Simulation summary

Q: What does r2SCAN meta-GGA give for KAg(SO4)2 (space group P-1)?
A: The electrons per atom (filled shells, O 2p) is 4.8 and the band centre from the valence band top (filled shells, O 2p) is -2.86 eV.

Task: estimate the r2SCAN meta-GGA result for monoclinic Ni4Ti3Zr2 (space group P2_1/c).
Answer: electrons per atom (filled shells, Zr 4d) 3.2, band centre from the Fermi level (filled shells, Zr 4d) -2.22 eV, electrons per atom (filled shells, Ti 3d) 2.9, band centre from the Fermi level (filled shells, Ti 3d) -1.93 eV, electrons per atom (filled shells, Ni 3d) 8.8 and band centre from the Fermi level (filled shells, Ni 3d) -2.59 eV

Q: What does r2SCAN meta-GGA give for monoclinic Ga4Pd2Y3 (space group C2/m)?
A: The electrons per atom (filled shells, Y 4d) is 2.0, the band centre from the Fermi level (filled shells, Y 4d) is -2.45 eV, the electrons per atom (filled shells, Pd 4d) is 9.3, the band centre from the Fermi level (filled shells, Pd 4d) is -3.34 eV, the electrons per atom (filled shells, Ga 4s) is 1.1 and the band centre from the Fermi level (filled shells, Ga 4s) is -6.59 eV.

Task: estimate the r2SCAN+rVV10 result for KCaInSe3 (space group Cmcm).
Answer: electrons per atom (filled shells, K 3p) 6.0, band centre from the valence band top (filled shells, K 3p) -13.32 eV, electrons per atom (filled shells, In 5s) 1.0, band centre from the valence band top (filled shells, In 5s) -5.91 eV, electrons per atom (filled shells, In 5p) 1.8 and electrons per atom (filled shells, Se 4p) 4.9

Q: What does r2SCAN meta-GGA give for tetragonal AlNi5Fe2 (space group I4/mmm)?
A: The electrons per atom (filled shells, Fe 3d) is 6.7, the band centre from the Fermi level (filled shells, Fe 3d) is -3.09 eV, the electrons per atom (filled shells, Ni 3d) is 8.9, the band centre from the Fermi level (filled shells, Ni 3d) is -2.19 eV, the electrons per atom (filled shells, Al 3p) is 2.6 and the band centre from the Fermi level (filled shells, Al 3p) is -4.31 eV.

Task: estimate the r2SCAN meta-GGA result for tetragonal GaIr2Mn2Ti2Si (space group P-4m2).
Answer: electrons per atom (filled shells, Ga 4s) 1.2, band centre from the Fermi level (filled shells, Ga 4s) -8.19 eV, electrons per atom (filled shells, Ga 4p) 2.6, band centre from the Fermi level (filled shells, Ga 4p) -4.19 eV, electrons per atom (filled shells, Si 3p) 3.0 and band centre from the Fermi level (filled shells, Si 3p) -5.01 eV

Task: estimate the r2SCAN meta-GGA result for EuAgTiO4 (space group Pbcm).
Answer: electrons per atom (filled shells, Ag 4d) 9.9, band centre from the Fermi level (filled shells, Ag 4d) -2.17 eV, electrons per atom (filled shells, Eu 5d) 1.2, band centre from the Fermi level (filled shells, Eu 5d) -2.99 eV, electrons per atom (filled shells, Eu 4f) 6.2 and band centre from the Fermi level (filled shells, Eu 4f) -1.29 eV

Q: What does r2SCAN meta-GGA give for tetragonal Al9Ni2Mg (space group I4_1/amd)?
A: The electrons per atom (filled shells, Ni 3d) is 8.9, the band centre from the Fermi level (filled shells, Ni 3d) is -2.73 eV, the electrons per atom (filled shells, Al 3p) is 2.3 and the band centre from the Fermi level (filled shells, Al 3p) is -4.36 eV.

Task: estimate the r2SCAN+rVV10 result for monoclinic BaAsF (space group C2/m).
Answer: electrons per atom (filled shells, F 2p) 5.7 and band centre from the Fermi level (filled shells, F 2p) -6.31 eV

Task: estimate the r2SCAN meta-GGA result for trigonal Ti3CSbN (space group P-3m1).
Answer: electrons per atom (filled shells, Sb 5p) 3.4, band centre from the Fermi level (filled shells, Sb 5p) -4.20 eV, electrons per atom (filled shells, N 2p) 4.2 and band centre from the Fermi level (filled shells, N 2p) -5.59 eV

Q: What does r2SCAN+rVV10 give for monoclinic C6O2F4 (space group P2_1/c)?
A: The electrons per atom (filled shells, C 2p) is 2.1, the band centre from the valence band top (filled shells, C 2p) is -5.78 eV, the electrons per atom (filled shells, O 2p) is 4.5, the band centre from the valence band top (filled shells, O 2p) is -3.22 eV, the electrons per atom (filled shells, F 2p) is 5.2 and the band centre from the valence band top (filled shells, F 2p) is -5.71 eV.

Q: What does r2SCAN meta-GGA give for Ca2Co2AlC (space group Immm)?
A: The electrons per atom (filled shells, Co 3d) is 7.9, the band centre from the Fermi level (filled shells, Co 3d) is -1.91 eV, the electrons per atom (filled shells, Al 3p) is 2.7, the band centre from the Fermi level (filled shells, Al 3p) is -2.19 eV, the electrons per atom (filled shells, C 2p) is 3.7 and the band centre from the Fermi level (filled shells, C 2p) is -3.06 eV.

Q: What does r2SCAN meta-GGA give for rhombohedral ScCd3Rb2F12 (space group R-3m)?
A: The electrons per atom (filled shells, F 2p) is 5.7 and the band centre from the Fermi level (filled shells, F 2p) is -1.74 eV.

Task: estimate the r2SCAN meta-GGA result for tetragonal BiYCeO2 (space group I4mm).
Answer: electrons per atom (filled shells, Ce 5d) 1.5, band centre from the Fermi level (filled shells, Ce 5d) -4.57 eV, electrons per atom (filled shells, Ce 4f) 1.1, band centre from the Fermi level (filled shells, Ce 4f) -0.98 eV, electrons per atom (filled shells, Y 4d) 1.4 and band centre from the Fermi level (filled shells, Y 4d) -4.48 eV

Q: What does r2SCAN+U give for orthorhombic AmMnO3 (space group Pnma)?
A: The electrons per atom (filled shells, Mn 3d) is 4.9, the band centre from the Fermi level (filled shells, Mn 3d) is -4.54 eV, the electrons per atom (filled shells, Am 6d) is 1.2, the band centre from the Fermi level (filled shells, Am 6d) is -4.79 eV, the electrons per atom (filled shells, Am 5f) is 6.2 and the band centre from the Fermi level (filled shells, Am 5f) is -0.87 eV.

Q: What does r2SCAN meta-GGA give for monoclinic In3BaGe2 (space group C2/m)?
A: The electrons per atom (filled shells, Ge 4s) is 1.5, the band centre from the Fermi level (filled shells, Ge 4s) is -7.99 eV, the electrons per atom (filled shells, Ge 4p) is 3.1 and the band centre from the Fermi level (filled shells, Ge 4p) is -2.49 eV.